Calculated properties

Q: What does PBEsol at r2SCAN's lattice give for O_{i}–C_{N} in β-silicon nitride (defect charge +2, C1 point symmetry)?
A: The O-C bond distance at the defect site is 1.379 Å.

Q: What does PBEsol give for CaTiO3 in its perovskite form ((001) film at +2% biaxial strain, space group Pmn21) (remark: not checked against measurements)?
A: The calculated energy band gap is 2.72 eV.